HSE06 predicts that a (130) slab of BaZrSiO5 (space group C2/c) (outermost layer 2 O, subsurface O, from the bulk band edges) has an ionisation energy of 7.20 eV. r2SCAN predicts that the (001) surface of MgIr2O6 (space group P42/mnm) (ending in MgO2 over IrO2) has a workfunction of 4.32 eV. r²SCAN+rVV10 with HSE06 band edges gives substitutional Ni on the Zn site (NiZn) in Zn3Te2Se (space group Cc) (4a site (0.0, 0.24, 0.52), most favorable growth conditions for the defect) a defect formation energy of the +2 charge state for EF at the valence band edge of 1.42 eV, a defect formation energy of the +1 charge state for EF at the valence band edge of 0.58 eV, a defect formation energy of the 0 charge state for EF at the valence band edge of 0.60 eV, a defect formation energy of the -1 charge state for EF at the valence band edge of 1.93 eV and a defect formation energy of the -2 charge state for EF at the valence band edge of 4.29 eV. HSE06 gives a Ru interstitial (Ru_i) in 2H-WS2 (space group P6_3/mmc) a trap level Et − Ev (2−/1−) of 1.45 eV and a trap depth Ec − Et (2−/1−) of 0.14 eV. r2SCAN gives a (001) slab of gamma-TeO2 (outermost layer O, subsurface Te, from the bulk band edges) an ionisation energy of 7.27 eV. HSE06 gives the (110) surface of double perovskite Ba2ScNbO6 (space group Fm-3m) (ending in half a plane of O over half a plane of O and Ba2ScNbO2, from the bulk band edges) an ionisation energy of 7.11 eV. r2SCAN predicts that the (110) surface of MnCoAl2 (space group P4/mmm) (ending in half a plane of MnCo over 2 Al) has a local magnetic moment of the topmost Mn atoms of 4.04 μB and a local magnetic moment of the topmost Co atoms of 1.53 μB. DD-RSH-CAM gives a Cu interstitial (Cu_i) in sulvanite-type Cu3NbS4 (remark: further charges may be stable) a trap level Et − Ev (0/1+) of 2.55 eV and a donor ionization energy (0/1+) of 0.68 eV. r²SCAN+rVV10 with HSE06 band edges gives a missing Ge atom (VGe) in ordered GeTe0.5Se0.5 (space group R3m) (on the 3a site, fractional coordinates 0, 0, 0.17) an acceptor ionization energy (1−/0) of 0.01 eV, a trap depth Ec − Et (1−/0) of 0.44 eV, a trap level Et − Ev (2−/1−) of 0.04 eV and a trap depth Ec − Et (2−/1−) of 0.41 eV. r²SCAN+rVV10 with HSE06 band edges gives a missing Cs atom (VCs) in Cs3Bi2Br9 (space group P-3m1) (1a site (0, 0, 0), most favorable growth conditions for the defect) (remark: further charges may be stable) a defect formation energy of the -1 charge state for EF at the valence band edge of 2.23 eV. r²SCAN+U predicts that a (110) slab of Ruddlesden-Popper Ca2MnO4 (space group I4_1/acd) (outermost layer O, subsurface Ca4Mn2O6, from the bulk band edges) has an ionisation energy of 5.37 eV. r²SCAN+U gives Mg3VO4 (space group P2/c) a computed smallest direct gap of 2.68 eV. r²SCAN+rVV10 predicts that AgSbCl6 (space group C2/m) has a hull distance of 17 meV per atom, an energy of cohesion of 2.60 eV/atom, a density of 3.59 g/cm³ and a formation energy per atom including spin-orbit coupling of -0.864 eV/atom. r2SCAN gives a (010) slab of Y3Pd (space group Pnma) (outermost layer Y, subsurface YPd) an out-of-plane displacement of outer yttrium atoms (positive away from the slab centre) of -0.16 Å. r²SCAN+rVV10 predicts that a (10-11) slab of SrMg2As2 (space group P-3m1) (outermost layer Mg, subsurface As) has a surface energy γ of 0.67 J/m2. r2SCAN gives a random alloy of B0.933Ni0.067As (space group F-43m) a formation energy per atom of -0.06 eV/atom. r2SCAN predicts that a defect pair of substitutional Y on the Hf site and a missing O atom (YHf–VO) in HfO2 (space group Pca2_1) has a trap level Et − Ev (1+/2+) of -0.29 eV, a trap level Et − Ev (0/1+) of 3.07 eV, an acceptor ionization energy (1−/0) of 3.66 eV and a trap level Et − Ev (3−/1−) of 4.65 eV. r²SCAN+rVV10 with HSE06 band edges gives Mg2P2Se6 (space group R-3) a p-type doping limit above the VBM of 0.17 eV and an n-type doping limit (E_CBM − EF) of 0.89 eV. r²SCAN+rVV10 with HSE06 band edges predicts that substitutional Mg on the Al site (MgAl) in CuAlBr4 (space group P-42c) (remark: further charges may be stable) has an acceptor ionization energy (1−/0) of 1.10 eV and a trap depth Ec − Et (1−/0) of 2.89 eV. r²SCAN+U+rVV10 gives MoO(HSO4)(SO4) (space group P2_1/c) an E_exfol of 19.4 meV Å⁻², an exfoliation energy E_exf of 28 meV per atom, a monolayer ionization energy of 8.70 eV and a single-layer electron affinity of 5.43 eV. r²SCAN with HSE06 band edges predicts that antisite S on the O sublattice (SO) in K3Ge(OH)S3·H2O (space group P-1) (on the 2i (0.4, 0.0, 0.29) site) (remark: further charges may be stable) has a number of unpaired electrons (q = +1) of 1 and a number of unpaired electrons (q = 0) of 0.00. r²SCAN+rVV10 with HSE06 band edges gives a missing S atom (VS) in Ga2TeS2 (space group Cc) (on the 4a site, fractional coordinates 0.19, 0.09, 0.61) a PL band width W(300 K) for hole capture by the -1 state of 0.38 eV. r²SCAN with HSE06 band edges gives Y on Ba's site in 2H-BaNiO3 (space group P63/mmc) (remark: further charges may be stable) a zero-phonon line for hole capture in charge state 0 of 2.26 eV, a Franck-Condon shift dFC for capture of a hole by a center of charge 0 of 0.88 eV, an average phonon energy for hole capture in charge state 0 of 48 meV, a lower limit of the Huang-Rhys parameter for hole capture at q = 0 of 18.1, a classical activation barrier to radiationless hole capture at a centre of charge 0 of 0.55 eV and a peak photon energy emitted if hole capture by the 0 charge state is radiative of 1.38 eV. r²SCAN+rVV10 with HSE06 band edges gives a missing O atom (VO) in Hg(NO3)(OH) (space group P2_1/c) (4e site (0.44, 0.2, 0.5)) (remark: further charges may be stable) a trap level Et − Ev (1+/2+) of 0.36 eV, a trap depth Ec − Et (1+/2+) of 3.42 eV, a trap level Et − Ev (0/1+) of 1.41 eV and a donor ionization energy (0/1+) of 2.37 eV.